Calculated properties

OH-terminated α-quartz SiO₂(0001) with 9.7 OH nm⁻² as geminal silanols, B atom (bonded to 3 Cl, and to O of the surface) of intact adsorbed BCl3, adsorbed at a surface density of 0.70 × 10¹⁴ per cm² | HSE06 ΔSCF on r²SCAN+rVV10 geometries (remark: its lab check passed, but had no case like this) | core-level B 1s binding energy (from the vacuum level of the adsorbate-free surface, calibrated to one measured line) 198.74 eV
pristine NiSi(010) in the Pnma setting with b as the smallest lattice parameter, B atom (in B2H5; bonded to 4 H and B) of reacted B2H6 (split into B2H5 (on Ni and Si) and H (on Si)), adsorbed at a surface density of 0.89 × 10¹⁴ per cm² | PBEsol ΔSCF on r²SCAN+rVV10 geometries (remark: its lab check passed, but had no case like this; the thin slab distorts; the surface is metastable, as it has a lower form; other products may be lower) | core-level B 1s binding energy (from the Fermi level, calibrated to one measured line) 189.37 eV
bare Si(100), with buckled dimers (p(2×2)), B atom (bonded to 3 H, and to 2 Si of the surface) of intact adsorbed BH3, coverage 0.85 per nm² | PBEsol ΔSCF on r²SCAN+rVV10 geometries (remark: its lab check passed, but had no case like this; partly dissociated, with a bond stretched by over 18%) | core-level B 1s binding energy (from the vacuum level of the adsorbate-free surface, calibrated to one measured line) 193.69 eV
Ru(0001)-(2×2) with 0.25 ML of O in hcp sites, B atom (bonded to 4 H and B) of intact adsorbed B2H6, adsorbed at a surface density of 0.99 × 10¹⁴ per cm² | r²SCAN ΔSCF on r²SCAN+rVV10 geometries (remark: its lab check passed, but had no case like this; at best metastable, as a reacted form is lower) | core-level B 1s binding energy (from the Fermi level, calibrated to one measured line) 189.23 eV